DFT results

Formula & Space group & System & Method & Remark & Result \\
\hline
amorphous HfO$_2$ with 6.7 OH groups/nm² & - & F atom (bonded to Ta; one of 3 alike) of intact adsorbed TaF5, coverage 0.84 per nm² & PBEsol ΔSCF on r²SCAN+rVV10 geometries & not checked against measurements; one small patch, and a learned potential made the glass & F 1s BE shift from the 5-atom average of F bonded to Ta in gas-phase TaF$_5$ -3.38 eV \\
adsorbate-free (100) surface of Si$_{0.5}$Ge$_{0.5}$ with p(2×2)-ordered tilted dimers & - & F atom (bonded to Si of the surface; one of 2 alike) of reacted SF6 (split into F3S (on Ge), F (on Ge) and 2 × F (on Si)), coverage 0.82 per nm² & HSE06 ΔSCF on r²SCAN+rVV10 geometries & not checked against measurements; one random arrangement of the alloy; other products may be lower & F 1s binding energy minus that of F bonded to S in gaseous SF$_6$ -4.72 eV \\
bare Ge(100) in the p(2×2) buckled-dimer reconstruction & - & F atom (bonded to Ge of the surface; F-surface Ge 1.77 Å) of reacted SF4 (split into F2S (on Ge) and 2 × F (on Ge)), coverage 0.78 per nm² & HSE06 ΔSCF on r²SCAN+rVV10 geometries & not checked against measurements; other products may be lower & F 1s BE shift from the 4-atom average of F bonded to S in gas-phase SF$_4$ -5.54 eV \\
gallium nitride & - & defect pair of a F substitutional on N and a Sc substitutional on Ga, charge 0, atom: F with 2 Ga at 1.92 to 2.13 Å and 1 Sc at 2.05 Å, part of the defect & HSE06 ΔSCF on r²SCAN geometries & such values missed their lab check, which had only other elements & F 1s core-level shift with respect to F_N in the +2 charge state -1.72 eV \\
hydroxylated monoclinic ZrO$_2$(-111) surface (4.5 bridging OH/nm²) & - & F atom (bonded to B) of intact adsorbed BF3, coverage 0.75 per nm² & r²SCAN ΔSCF on r²SCAN+rVV10 geometries & not checked against measurements; a bond of the surface opens & F 1s binding energy minus that of F bonded to B in gaseous BF$_3$ -3.50 eV; initial-state contribution to the fluorine 1s chemical shift from fluorine bonded to boron in BF$_3$ vapour -1.60 eV; electronic relaxation part of the fluorine 1s XPS shift, referenced to F attached to B in BF$_3$ vapour -1.90 eV \\
Si(100)-(2×1), with one OH and one H on each dimer, and every OH on the same side of the row & - & F atom (in a molecule with no bond to the surface; bonded to H; accepting an H bond from O, donating an H bond to O) of intact adsorbed HF, coverage 0.85 per nm² & HSE06 ΔSCF on r²SCAN+rVV10 geometries & not checked against measurements; the surface is metastable, as it has a lower form & F 1s binding energy minus that of F bonded to H in gaseous HF -3.44 eV \\
4H-SiC & P63mc & Mg on Si's site next to interstitial F, 4H polytype, charge -1, on the Si site with 4 C at 1.88 to 1.89 Å, atom: F with 1 C at 1.44 Å and 1 Mg at 1.77 Å, part of the defect & r²SCAN ΔSCF & such values missed their lab check, which had only other elements & F 1s core-level shift with respect to F_C in the +1 charge state -1.38 eV; initial-state component of the F 1s XPS chemical shift, referenced to fluorine substituting for carbon in the +1 charge state -1.49 eV; final-state contribution to the F 1s core-level shift relative to F on the C site in charge state +1 0.11 eV \\